Co2Al9(101) (P21/c) on top of Ir4Si5(100) (P21/m) | r²SCAN+rVV10 | work of interfacial separation 3.26 J/m² | shortest distance across the interface 2.19 Å | contact potential difference V_CPD -0.513 eV